DFT results

compound; case; functional; remark; result
180° ferroelectric domain wall parallel to (100) in the polar orthorhombic (Pca2_1) phase of ZrO2; tetragonal motif and polar-layer registry both preserved, strains εaa = 0% and εbb = -3% transverse to the polarization; r2SCAN+rVV10; not checked against measurements; "γDW 307.2 mJ/m²; barrier for the whole wall to move one step, with oxygen staying in its cation tetrahedron 66.9 mJ/m²; threshold electric field for barrierless motion of the entire domain wall at 0 K (O stays in its cation tetrahedron) 5.7 MV/cm; polarization change across the domain wall, O staying in its cation tetrahedron 120.8 μC/cm2; expansion across the domain wall 1 pm"
the 180° domain wall on (010) in polar orthorhombic (Pca21) Hf0.5Zr0.5O2; with the tetragonal pattern reversed and the polar layers in register, which is locally Pbca, cations ordered in planes that alternate along c; LDA on r2SCAN+rVV10 geometries; not checked against measurements; "γDW -33 mJ/m²; energy barrier for rigid translation of the entire wall by one step, O crossing the cation plane 222.2 mJ/m²"
180° ferroelectric domain wall parallel to (010) in the polar orthorhombic (Pca2_1) phase of HfO2; at -2% biaxial strain transverse to the polar axis, keeping the tetragonal pattern with the polar layers in register; HSE06 on r2SCAN+rVV10 geometries; not checked against measurements; "γDW 451.9 mJ/m²; barrier for the whole wall to move one step, with oxygen staying in its cation tetrahedron 40.3 mJ/m²"